Simulation summary

Calculations on orthorhombic NaCdSb (space group Pnma) (temperature: 300, doping: 20) with scattering in proportion to the density of states in r2SCAN with spin-orbit coupling yield a Seebeck coefficient with 10²⁰ electrons per cm³ at 300 K, with scattering in proportion to the density of states of -16 μV/K and a Seebeck coefficient with 10²⁰ holes per cm³ at 300 K, with scattering in proportion to the density of states of 58 μV/K.

Calculations on Nb2Pd (space group Fmmm) with r²SCAN yield a net moment of 0.00 μB per atom.

With r²SCAN, we obtain for CaCd2TeO6 (space group P21/c) a hole mass in the heaviest direction of 10.45 mₑ, a holes' distance to the next band at their edge of 0.13 eV, an electrons' least distance to the next band, among the states near their edge of 2.00 eV, a holes' least distance to the next band, among the states near their edge of 0.00 eV, a distance from the electrons' edge to the other spin's of 0.00 eV and a distance from the holes' edge to the other spin's of 0.00 eV.

Calculations on monoclinic Cd5Te4Cl2 (space group C2) with r2SCAN+rVV10 yield a density-of-states mass of the electrons of 0.13 mₑ, an electron mass in the lightest direction of 0.12 mₑ, an electron mass in the heaviest direction of 0.16 mₑ, an electrons' distance to the next band at their edge of 0.63 eV, a density-of-states mass of the holes of 1.28 mₑ and a hole mass in the lightest direction of 0.47 mₑ.

With r²SCAN, we obtain for AuCl (space group P42/ncm) a density-of-states mass of the electrons of 1.36 mₑ, an electron mass in the lightest direction of 1.08 mₑ, an electron mass in the heaviest direction of 1.46 mₑ, an electrons' distance to the next band at their edge of 1.20 eV, a density-of-states mass of the holes of 3.67 mₑ and a hole mass in the lightest direction of 0.50 mₑ.

With r²SCAN, we obtain for orthorhombic AgTe2 (space group Pnnm) a density of 6.82 g/cm³, an energy above competing phases of 13 meV/atom, a cohesive energy of 2.51 eV/atom and a states at Fermi level of 0.49 per eV per atom.

With PBEsol, we obtain for tetragonal Ti3In4 (space group P4/mbm) an energy of formation of -0.08 eV per atom.

Calculations on tetragonal CdInAlTe4 (space group I-4) with r²SCAN yield an electronic permittivity by r2SCAN of 7.91.

With HSE06, we obtain for orthorhombic CsAgBr2 (space group Cmcm) a calculated least direct gap of 3.79 eV.

With r²SCAN, we obtain for AgAu2 (space group I4/mmm) a net moment of 0.00 μB per atom.

With r²SCAN, we obtain for zincblende gallium arsenide (space group F-43m) a net moment of 0.00 μB per atom.

Calculations on tetragonal CaLa2Se4 (space group I-42d) with r2SCAN+rVV10 yield a net moment of 0.00 μB per atom.